Computed values

When Li4AgCl5 (space group I4/mmm, #139) (carriers: both) is calculated with a calculation of masses (PBEsol's bands fitted to HSE06's, with spin-orbit coupling only for holes), the least vertical distance from the electrons' band to the next, near its edge, in HSE06 is 2.16 eV, the mean hole mass in HSE06 is 0.55 mₑ, the hole mass in HSE06, in the lightest direction is 0.37 mₑ, the density-of-states mass of the holes in HSE06 is 1.80 mₑ, the assured density-of-states mass of the holes in HSE06 is 1.80 mₑ and the complexity factor of the holes in HSE06 is 5.9.